Calculated properties

Crystal & System & Functional & Remark & C_Q (e²qQ/h) of ²H [MHz] & η$_Q$ \\
\hline
amorphous ternary oxide containing gallium and zinc in a mole ratio of 5 to 1 & H atom (neighbours Ga at 1.55 Å (which has 4 O), Ga at 2.20 Å (3 O); nearest O at 2.56 and 2.61 Å) at an O vacancy holding one H (charge -1; as H on metal; the missing O was bonded to 3 Ga; nearest metals Ga at 1.9 Å, Ga at 2.0 Å, Ga at 2.5 Å, Ga at 2.9 Å and Zn at 3.0 Å) & LAK on r2SCAN geometries & such values missed their lab check, which had only other elements; a learned potential made the glass; metals trap two of the electrons; includes a lasting rearrangement of the glass & 0.085 & 0.07 \\
a-InGaZnO (In:Ga:Zn = 1:1:2) & H atom (neighbours Zn at 1.85 Å (which has 3 O), In at 1.95 Å (5 O), Zn at 1.99 Å (3 O); nearest O at 2.56 and 2.62 Å) at an O vacancy holding one H (charge -1; as H on metal; the missing O was bonded to 2 In and 2 Zn; nearest metals Zn at 1.7 Å, Zn at 2.0 Å, In at 2.1 Å, In at 2.1 Å and In at 3.1 Å) & HSE06 on r2SCAN geometries & such values missed their lab check, which had only other elements; a learned potential made the glass; it may ionize in a larger cell; metals trap two of the electrons, and in HSE06 such forms are almost never as stable as charge +1 & -0.032 & 0.38 \\
a-InGaZnO (In:Ga:Zn = 1:4:1) & H atom (neighbours Ga at 1.56 Å (which has 3 O); nearest O at 2.57 and 2.72 Å) at an O vacancy holding two H (charge +2; as one H on metal and a hydroxyl; the missing O was bonded to 3 Ga; nearest metals Ga at 1.5 Å, Zn at 2.9 Å, Ga at 3.0 Å, Ga at 3.0 Å and Ga at 3.0 Å) & r²SCAN & such values missed their lab check, which had only other elements; a learned potential made the glass; includes a lasting rearrangement of the glass & 0.075 & 0.04 \\
reduced-density amorphous InGaZnO$_4$ (ρ = 5.53 g cm⁻³) & H atom (of a hydroxyl; nearest O at 0.993 and 1.83 Å; its O has Ga at 1.90 Å (which has 5 O), Zn at 2.10 Å (4 O), Zn at 2.13 Å (4 O)) at interstitial H (charge +1; as a hydroxyl; nearest metals Ga at 2.3 Å, Zn at 2.4 Å, Zn at 2.5 Å, Zn at 2.5 Å and Ga at 2.9 Å) & HSE06 on r2SCAN geometries & such values missed their lab check, which had only other elements; a learned potential made the glass & 0.213 & 0.10 \\